LAK on r²SCAN geometries predicts that an In atom (bonded to 5 O; to 6 O without the defect; 2.83 Å from the defect) at interstitial H (charge -1; as H on metal; nearest metals In at 2.0 Å, In at 2.1 Å, In at 2.4 Å, In at 2.8 Å and In at 3.3 Å) in amorphous In2O3 (remark: such values missed their lab check, which had only other elements; a learned potential made the glass; usually not the lowest form at this charge) has a quadrupole coupling constant C_Q of ¹¹⁵In of 224 MHz.

binary-encounter-Bethe (BEB) theory on Hartree-Fock orbitals with an ωB97M-V threshold gives gaseous SiH2FBr (name: bromofluorosilane) (remark: this method missed its lab check) a peak electron-impact TICS of 7.93 Å².

DFT (LDA) gives vacancy-compensated Gd-doped HfO2 in the antipolar Pbca structure, 12.5% Gd on cation sites, 3.12% V_O on O sites (clamped to the polar phase's (111) plane at +2% biaxial strain, in its own lowest orientation, one quasi-random Hf28Gd4O62 cell) (remark: not checked against measurements) a pseudocubic lattice parameter, shortest axis of 5.054 Å, an intermediate pseudocubic lattice parameter of 5.110 Å and a longest pseudocubic lattice parameter of 5.217 Å.

DD-PBE0 on HSE06 geometries predicts that a vanadium atom occupying a Hf lattice site in hafnon (HfSiO4) (charge 0, spin 1/2, about D2d symmetry, nucleus: Hf with 8 O at 2.11 to 2.27 Å, 3.58 Å from the atom with the most spin, mean of 4 alike) (remark: hardly checked against measurements for such a metal; the isotropic part lacks core polarization) has an isotropic component of the ¹⁷⁷Hf hyperfine tensor of 1.32 MHz and an axial part (A∥ − A_iso)/2 of the ¹⁷⁷Hf hyperfine tensor of -0.16 MHz.